HSE06 run on hexagonal gallium nitride, (Si_Ga–N_i) defect complex, charge +1, spin 1/2, about Cs symmetry, nucleus: Ga with 4 N at 1.90 to 1.92 Å, 1.9 Å from the atom with the most spin, mean of 2 alike (remark: the isotropic part lacks core polarization) finished: Fermi contact term for ⁶⁹Ga = -80.6 MHz, b(⁶⁹Ga) (axial hf term, A∥ = a + 2b) = -1.86 MHz